DFT results

crystal	space group	theory	density of states within about 0.2 eV of the Fermi level [states/eV per atom]	mean Fermi velocity [10⁵ m/s]	energy relative to the C2/m structure [meV/atom]
Ge$_2$Si	I4/mmm	AM05	0.427	12.14	303.3